First-principles data

PBE+D3 gives a neutral gallium vacancy defect in spinel magnesium gallium oxide (28-atom host supercell) a net spin magnetisation per cell of 3 μB and a maximum spin magnetic moment on a single atom of 0.275 μB.
optB88-vdW gives a neutral oxygen vacancy defect (next to 2 Fe and 1 Sb) in iron(III) antimonate (No. 65) (24-atom host supercell) a net spin magnetisation per cell of 0.000 μB and a maximum spin magnetic moment on a single atom of 3.914 μB.